[r²SCAN] Ag-Zn-Ga compound Ag6Zn6Ga (space group P6/mmm): real part of the dielectric function at 633 nm = -23, imaginary part of the dielectric function at 633 nm = 21
[r²SCAN] PbFCl-type NdSeF: compression modulus = 95 GPa